Within HSE06+D3(BJ), the Br(I) defect (next to 1 Ca and 2 Sr) in SrCaI₄ (#10) (substitution level 1/16) is found to have a theoretical max. energy gap near EF of 4.361 eV and a theoretical electronic gap between occupied and empty levels of 4.361 eV.
Within HLE16, the Se(I) defect (2-fold site) in PoI₄ (#2) (substitution level 1/24) is found to have a net μ_spin per cell of 0.997 Bohr magnetons and a maximum site-projected spin moment of 0.438 Bohr magnetons.
Within r²SCAN+SOC, the (010) surface of PuCoC2 (Amm2) (4.5 Å film) (remark: doubtful: it includes the strain energy of another functional's geometry) is found to have a surface energy σ of 2.31 J m-2.
Within r²SCAN+rVV10, the Zrᵢ[0] defect in Hf₃ZrS₄Se₄ (#10) (24-atom supercell, referenced to the pure elements) (remark: doubtful: it includes the strain energy of another functional's geometry) is found to have a defect formation enthalpy ΔHf of -1.62 eV.
The Nb(Zn) defect in LiNbO3-type ZnSnO₃ (substitution level 1/8) was studied in MACE-MPA-0+D3(BJ) (machine-learned potential), where its ΔE_sub equals -0.46 eV.
Within HSE06+D3(BJ), In3Ga3STe5 (Cm) is found to have a theoretical E_gap of 1.30 eV.
Within r2SCAN, the B(C) defect (next to 2 Ta and 4 Ti) in Ti₅Ta₃C₄ (#8) (substitution level 1/8) is found to have an a of 10.58 Å, a cell parameter along the b axis of 6.127 Å, a lattice parameter c of 6.113 Å, a mean distance between the dopant and its 6 nearest neighbours of 2.177 Å and a per-atom volume change ΔV/V0 of 1.016 %.
The v(Ni)[0] defect in ZrTi₂NiSi₄ (#6) (32-atom supercell) was studied in PBEsol, where its density of states within about 0.4 eV of the Fermi energy equals 0.555 states/eV per atom.
The (10-10) surface of RhAl6Ge2 (P-62m) (5.8 Å film) was studied in HSE06 (remark: doubtful: it includes the strain energy of another functional's geometry), where its surface energy σ equals 0.84 J m-2.
Within r2SCAN, a (010) slab of Rb₂HOCl (#11) (4.4-Å-thick slab) is found to have an ionization energy of 4.75 eV.
Within HSE06, the v(Fe)[0] defect (8-fold site) in Fe₈Ga (#139) (27-atom supercell) is found to have a density of states within about 0.4 eV of the Fermi energy of 0.364 states/eV per atom, a spin polarisation near the Fermi level of -39.55 %, a net μ_spin per cell of 65.51 Bohr magnetons and a maximum site-projected spin moment of 3.151 Bohr magnetons.
A (100) slab of CaMgAuAl (#12) (10.3-Å-thick slab) was studied in HSE06, where its theoretical E_gap equals 0.00 eV.